DFT results

## polar Pca2₁ HfO₂ containing Ba on 3.12% of cation sites together with compensating O-site vacancies on 1.56% of O sites, (111) layer biaxially strained by -3%, one Hf₃₁BaO₆₃ quasirandom cell, no configurational averaging
r2SCAN+rVV10 results
average Born effective charge of Ba: 2.89 e
average Born effective charge of Hf: 5.19 e
average Born effective charge of O: -2.60 e

## charge-compensated Ba-doped tetragonal Hf₀.₅Zr₀.₅O₂ (P42/nmc) with Ba on 3.12% of cation sites and vacancies on 1.56% of O sites, epitaxially strained to the (111) plane of the polar phase at -2% biaxial strain, in its own lowest-energy orientation, single Zr₁₆Hf₁₅BaO₆₃ SQS
r2SCAN+rVV10 results
remark: the tetragonal cell is distorted, and is tetragonal only on average
average Born effective charge of Ba: 2.79 e
average Born effective charge of Hf: 5.20 e
average Born effective charge of Zr: 5.32 e
average Born effective charge of O: -2.63 e